## a 3-atom Ru cluster on bare β-Si3N4(0001), unreacted with the surface
PBEsol results
remark: the same calculation in r2SCAN+rVV10 missed its lab check; an atom lies within the surface; the surface is metastable, as it has a lower form
energy of the heaped or upright form less the flat-lying form: 1.52 eV

## Mn_3 cluster on graphene, unreacted with the surface
r2SCAN+rVV10 results
remark: this method missed its lab check; its magnetic state differs between methods; the flat form isn't level
energy of the heaped or upright form less the flat-lying form: -0.50 eV

## a 6-atom Ta cluster on bare monoclinic HfO2(-111), unreacted with the surface
r2SCAN+rVV10 results
remark: this method missed its lab check; the program warned about an electronic state; the flat form isn't level
energy of the heaped or upright form less the flat-lying form: -1.37 eV

## Cu_4/TiC(100) (clean surface), unreacted with the surface
PBEsol results
remark: the same calculation in r2SCAN+rVV10 missed its lab check
energy of the heaped or upright form less the flat-lying form: 0.54 eV

## Mo_6 on the α-cristobalite SiO2(101) surface, surface F concentration 4.9 nm⁻², unreacted with the surface
rev-vdW-DF2 results
remark: the same calculation in r2SCAN+rVV10 missed its lab check; rests on an intact structure that is metastable against reacting with the surface; the flat form isn't level
energy of the heaped or upright form less the flat-lying form: -2.95 eV

## cluster of 3 Rh atoms on a single layer of 1T-PtSe2, unreacted with the surface
r2SCAN+rVV10 results
remark: this method missed its lab check; rests on an intact structure that is metastable against reacting with the surface; the flat form isn't level
energy of the heaped or upright form less the flat-lying form: 0.29 eV

## Al_6/InP(110) (clean surface), unreacted with the surface
HSE06+D3(BJ)//r2SCAN+rVV10 results
remark: the same calculation in r2SCAN+rVV10 missed its lab check; may include a change of the surface itself; rests on an intact structure that is metastable against reacting with the surface; the program warned about an electronic state; the flat form isn't level
energy of the heaped or upright form less the flat-lying form: 0.25 eV

## Pt_2 cluster adsorbed on Mo(110), unreacted with the surface
PBEsol results
remark: the same calculation in r2SCAN+rVV10 missed its lab check
energy of the heaped or upright form less the flat-lying form: 3.71 eV

## 2-atom silver nucleus on the surface of monolayer WSe2, unreacted with the surface
HSE06+D3(BJ)//r2SCAN+rVV10 results
remark: the same calculation in r2SCAN+rVV10 missed its lab check
energy of the heaped or upright form less the flat-lying form: 0.09 eV

## 2-atom Ru cluster on a single sheet of h-BN, unreacted with the surface
r2SCAN+rVV10 results
remark: this method missed its lab check
energy of the heaped or upright form less the flat-lying form: 0.16 eV

## a 6-atom Al cluster on bare GaN(10-10), unreacted with the surface
HSE06+D3(BJ)//r2SCAN+rVV10 results
remark: the same calculation in r2SCAN+rVV10 missed its lab check; a larger cell may hold a lower, longer shape; the flat form isn't level
energy of the heaped or upright form less the flat-lying form: 0.78 eV

## a 5-atom Ag cluster on a free monolayer of MoS2, with one top S in 16 missing, unreacted with the surface
rev-vdW-DF2 results
remark: the same calculation in r2SCAN+rVV10 missed its lab check; the flat form isn't level
energy of the heaped or upright form less the flat-lying form: -0.51 eV

## 6-atom In cluster on Ru(0001), with a full layer of H in fcc hollows, unreacted with the surface
RPBE results
remark: the same calculation in r2SCAN+rVV10 missed its lab check; a larger cell may hold a lower, longer shape
energy of the heaped or upright form less the flat-lying form: 0.19 eV

## Mo_5/θ-TaN(0001)-Ta (clean surface, Ta-terminated), unreacted with the surface
r2SCAN+rVV10 results
remark: this method missed its lab check; the program warned about an electronic state; the slab's magnetism may be an artefact
energy of the heaped or upright form less the flat-lying form: 1.43 eV

## Ru 2-mer on Si(111) with a complete CH3 termination of one CH3 on every top Si atom, unreacted with the surface
r2SCAN+rVV10 results
remark: this method missed its lab check; may include a change of the surface itself; a much lower form may have been missed; rests on an intact structure that is metastable against reacting with the surface; the flat form isn't level
energy of the heaped or upright form less the flat-lying form: -0.03 eV

## a 5-atom Mo cluster on bare RuAl(110), unreacted with the surface
RPBE results
remark: the same calculation in r2SCAN+rVV10 missed its lab check
energy of the heaped or upright form less the flat-lying form: 0.46 eV